Calculated properties

Compound; Space group; Method; Elastic shear modulus [GPa]; E [GPa]; experiment
Hg₂CdTe₂S; Cmc2₁; r2SCAN+rVV10; 14; 37; -
InTaCl₃; R3̄; r²SCAN; 7; 19; -
ThHf₃Zr₄TeS₂₃; Pm; r2SCAN+rVV10; 24; 60; -
Zn3GaAl4; R3m; r²SCAN; 22; 61; -
TaV₃O₄(PO₄)₄; P4; r2SCAN+U; 51; 116; -
NaScTi₂O₆; R3̄; r²SCAN; 42; 106; -
Cd₆Sn₅As₁₂; I4̄3m; r2SCAN+rVV10; 22; 58; -
BaTiSi₂O₇; P4bm; r²SCAN; 63; 161; -
ordered MgIn₂Se₁.₅S₂.₅; R3m; r2SCAN+rVV10; 25; 66; -
tripod kagome Nd₃Mg₂Sb₃O₁₄; -; r²SCAN; 98; 246; -
LaMg₁₂; I4/mmm; r²SCAN; 32; 75; -
BiSnTe; P-3m1; r²SCAN; 28; 68; -
As₂S₃; P2₁; r2SCAN+rVV10; 7; 18; As2S3 (amorphous): shear modulus = 6.24 GPa (glass, listed for glass transition range), Young's modulus = 15.9 GPa (298 K)
Al2TiV2O10; P-1; r2SCAN+U; 63; 157; -
2H-VTe2; P63/mmc; r2SCAN+D4; 19; 47; -
Ca₃CdO₄; I4/mmm; r²SCAN; 75; 186; -
Li₂Be₅P₄; P4̄2m; r2SCAN+rVV10; 51; 125; -
Li₆Cd₅SnSb₄; I4̄; r2SCAN+rVV10; 26; 65; -
ordered Mg₀.₇₅Hg₀.₂₅S; P4̄m2; r²SCAN; 19; 51; -
HfZnGa₂; I4/mmm; GGA-PBEsol; 64; 161; -
LaCuZnP₂; P3m1; r²SCAN; 40; 105; -
CaPt₂B; P6₂22; r2SCAN+rVV10; 47; 127; -
La₃Se₄; I4̄3d; r²SCAN; 23; 62; -
Ga₂Si₂O₇; C2/c; r²SCAN; 72; 182; -
MgHfAuB₃; P3̄m1; r²SCAN; 105; 258; -
Ta6Nb4O7; P4/mmm; GGA-PBEsol; 113; 296; -
Ac₂O₃; C2/m; GGA-PBEsol; 43; 114; -
ThCu2P2; P-3m1; r²SCAN; 43.7; 117; -
Mg4CdS5; P3m1; r²SCAN; 20; 54; -
Na2HgSnS4; I-4; r²SCAN; 8; 23; -
ScBr₃; P6₃/mcm; r2SCAN+rVV10; 7; 17; -
SmAuBi₂; P4/nmm; GGA-PBEsol; 26; 69; -